crystal; case; functional; remark; ¹⁷O NMR quadrupolar coupling parameter C_Q [MHz]
amorphous InGaZnO4; "O atom (bonded to 1 In and 3 Zn; 3.09 Å from the defect) at an O vacancy holding two H (charge +2; as one H on metal and a hydroxyl; the missing O was bonded to 2 In and 1 Zn; nearest metals In at 2.0 Å, In at 2.3 Å, Zn at 2.7 Å, Ga at 3.4 Å and Ga at 3.6 Å)"; HSE06 on r2SCAN geometries; "such values missed their lab check; a learned potential made the glass; the structure isn't a minimum in HSE06"; -1.02